{"compound": "Zr4CS", "space_group": "C2/m", "method": "r²SCAN", "permittivity at 633 nm (ε1)": 1.5, "permittivity at 633 nm (ε2)": 18}
{"compound": "Zn2CrV3O8", "space_group": "R-3", "method": "r2SCAN+U", "shear modulus [GPa]": 71.8, "Young's modulus [GPa]": 191, "Poisson ratio": 0.33, "density [g/cm³]": 5.21, "hydrostatic bulk modulus [GPa]": 191, "universal anisotropy index": 0.20}
{"compound": "Ti4RhGa3", "space_group": "P4/mmm", "method": "r²SCAN", "formation energy [eV/atom]": -0.50}
{"compound": "SrMg5Si2", "space_group": "Immm", "method": "r²SCAN", "mean Bader basin volume (Sr) [Å³]": 22.1, "mean Bader basin volume (Mg) [Å³]": 10.4, "mean Bader basin volume (Si) [Å³]": 49.1}
{"compound": "TaW6Mo", "space_group": "P4/mmm", "method": "r²SCAN", "shear modulus [GPa]": 143, "Young's modulus [GPa]": 370, "Poisson ratio": 0.29, "density [g/cm³]": 17.8, "hydrostatic bulk modulus [GPa]": 299, "universal anisotropy index": 0.06}
{"compound": "HgAl2Te3Se", "space_group": "P1", "method": "r2SCAN+rVV10", "mean Bader charge (Hg) [e]": 0.22, "mean Bader charge (Al) [e]": 2.05, "mean Bader charge (Te) [e]": -1.02, "mean Bader charge (Se) [e]": -1.27}
{"compound": "Mn3VO6", "space_group": "Cmc21", "method": "r2SCAN+U shifted to the HSE06 gap", "onset of direct absorption at 1 per μm [eV]": 3.08, "calculated onset above band gap [eV]": 0.11, "onset of direct absorption at 10 per μm [eV]": 3.56, "direct absorption at 589 nm [per μm]": 0.00, "efficiency of an ideal solar cell 0.5 μm thick by direct absorption [%]": 3.1}
{"compound": "NiIrB", "space_group": "Fdd2", "method": "r²SCAN", "volume [Å³/atom]": 11.1}
{"compound": "YNiBC", "space_group": "P4/nmm", "method": "r²SCAN", "interband ε2 (3 eV)": 10, "interband ε2 (5 eV)": 5.5}
{"compound": "Co8NiSi4B2", "space_group": "I-42m", "method": "r²SCAN", "plasma frequency [eV]": 2.85, "rms Fermi velocity [×10⁵ m/s]": 3.32, "resistivity times mean free path [×10⁻¹⁶ Ω m²]": 21.5, "lowest plasma frequency [eV]": 2.05, "highest plasma frequency [eV]": 4.00, "resistivity times mean free path along best axis [×10⁻¹⁶ Ω m²]": 12.1}
{"compound": "C7H6CuN5", "space_group": "P21", "method": "r2SCAN+rVV10", "elastic constant (C46) [GPa]": -1.0}
{"compound": "Ca2Ru2B2C", "space_group": "C2/m", "method": "r²SCAN", "mean interband ε2 from 800 to 2500 nm": 18}
{"compound": "CaRh6SiAs3", "space_group": "P-6m2", "method": "r²SCAN", "mean Bader basin volume (Ca) [Å³]": 12.3, "mean Bader basin volume (Rh) [Å³]": 16.1, "mean Bader basin volume (Si) [Å³]": 9.5, "mean Bader basin volume (As) [Å³]": 16.2}
{"compound": "AgCdScBr6", "space_group": "P-31c", "method": "r2SCAN+rVV10", "mean Bader charge (Ag) [e]": 0.58, "mean Bader charge (Cd) [e]": 1.09, "mean Bader charge (Sc) [e]": 1.92, "mean Bader charge (Br) [e]": -0.60}
{"compound": "C7H11O15S2Sc3", "space_group": "P-1", "method": "r2SCAN with spin–orbit coupling", "r2SCAN gap with the coupling [eV]": 3.80}
{"compound": "K2ZrSe3", "space_group": "Cmcm", "method": "r2SCAN+rVV10", "field gradient Vzz (K) [×10²¹ V/m²]": -1.32, "field gradient's asymmetry (K)": 0.73, "quadrupole coupling size (K) [MHz]": 1.93, "highest NQR line (K) [MHz]": 1.05, "field gradient Vzz (Zr) [×10²¹ V/m²]": 3.06, "field gradient's asymmetry (Zr)": 0.88}